First-principles data

Crystal, Symmetry, Functional, Remark, Result
CaPtCuSi2, I-4m2, HSE06, -, bulk modulus K 114 GPa
Ta2NbVN4, P4mm, vdW-DF-cx, not the ground state; doubtful, calculated bandgap 0.00 eV